At the HISS level, a H(i) center in alpha-quartz silica (total magnetic moment 1 μB for q = 0 and 0 μB for q = -1) (remark: one charge is never the lowest (negative U); one vibration describes it poorly; such barriers missed their lab check, and real ones can be far lower) shows a classical electron capture barrier at charge 0 from the configuration coordinate diagram of 0.16 eV, a non-radiative electron-capture barrier by Marcus theory, starting from charge state 0 of 0.04 eV and a ΔE_b for h⁺ capture (Marcus), initial charge state -1 of 0.63 eV.
According to DD-r2SCAN, a vacancy of Ge next to interstitial H in diamond-cubic Ge (space group Fd-3m) (net spin 0 μB at charge -1 and 1 μB at charge -2) (remark: the spin is unsure; depends on the cell's size; such barriers missed their lab check, and real ones can be far lower) has a classical electron capture barrier at charge -1 from the configuration coordinate diagram of 0.35 eV, a non-radiative electron-capture barrier by Marcus theory, starting from charge state -1 of 0.86 eV and a ΔE_b for h⁺ capture (Marcus), initial charge state -2 of 0.98 eV.
At the r2SCAN level, a Ta(i) center in baddeleyite-type hafnium oxide (total magnetic moment 0 μB for q = +3 and 1 μB for q = +2) (remark: the spin is unsure; a lower electronic state was found; from an extrapolated curve; such barriers missed their lab check, and real ones can be far lower) shows a classical electron capture barrier at charge +3 from the configuration coordinate diagram of 0.42 eV.
At the DD-r2SCAN level, the Si(Ga)–V(N) pair in alpha-gallium nitride (overall spin moment 1 μB when the defect charge is +3, 0 μB when it is +2, metastable arrangement when it is +2) (remark: one charge is never the lowest (negative U); the pair isn't bound at some charges; from an extrapolated curve; such barriers missed their lab check, and real ones can be far lower) shows a classical electron capture barrier at charge +3 from the configuration coordinate diagram of 1.17 eV.